Computed values

| compound | symmetry | case | theory | remark | ΔH_f (E_F = E_VBM + E_g/2) [eV] |
|---|---|---|---|---|---|
| AgCd2InSe4 | I-42m | nitrogen substituting for selenium, in the growth that favours it most | r2SCAN+rVV10 with HSE06 band edges | further charges may be stable | 3.71 |
| B4O11Sc2Sr2 | P-1 | vacancy on the strontium sublattice, in the growth that favours it most | r2SCAN with HSE06 band edges | further charges may be stable | 0.42 |
| ZnIn2Te3Se | P1 | Se vacancy, in the growth that favours it most | r2SCAN+rVV10 with HSE06 band edges | further charges may be stable | 1.52 |
| CdHg2S3 | Cc | vacancy on the sulfur sublattice, site 4a at 0.37 0.42 0.12, in the growth that favours it most | r2SCAN+rVV10 with HSE06 band edges | further charges may be stable | 0.64 |
| Bi2ZnZrO6 | R3 | Cr on Zr's site, in the growth that favours it most | r2SCAN with HSE06 band edges | - | -0.05 |
| InGaN2 | Pmc21 | interstitial N, in equilibrium with the phases into which the crystal would decompose | r2SCAN with HSE06 band edges | - | 2.79 |
| Ge2O6Zr | C2/c | aluminum substituting for zirconium, in the growth that favours it most | r2SCAN with HSE06 band edges | - | 0.73 |
| Al2Ca5P6 | Pbam | hydrogen interstitial, in the growth that favours it most | r2SCAN with HSE06 band edges | further charges may be stable | 1.40 |
| GeSe3Si | C2/m | germanium antisite on the silicon site, in the growth that favours it most | r2SCAN+rVV10 with HSE06 band edges | - | -0.09 |
| AgAlSeTe | I2_12_12_1 | fluorine substituting for selenium, in the growth that favours it most | r2SCAN+rVV10 with HSE06 band edges | - | 1.81 |
| Ga2GeO5 | Cmcm | interstitial H, in the growth that favours it most | r2SCAN with HSE06 band edges | - | -0.05 |
| Ca2AgBiS4 | Fmm2 | Ca on Bi's site, in the growth that favours it most | r2SCAN with HSE06 band edges | further charges may be stable | 0.10 |
| SbO2F | Cc | Mo on Sb's site, in equilibrium with the phases into which the crystal would decompose | r2SCAN with HSE06 band edges | further charges may be stable | -0.70 |
| B-ditantalum pentoxide | - | zirconium substituting for tantalum, in the growth that favours it most | r2SCAN with HSE06 band edges | - | 0.62 |
| ordered CdSe0.2S0.8 | R3m | indium substituting for cadmium, site 3a at 0 0 0, in the growth that favours it most | r2SCAN+rVV10 with HSE06 band edges | - | -0.52 |
| SrLa2S2F4 | I4/mmm | F vacancy, in the growth that favours it most | r2SCAN with HSE06 band edges | - | -0.23 |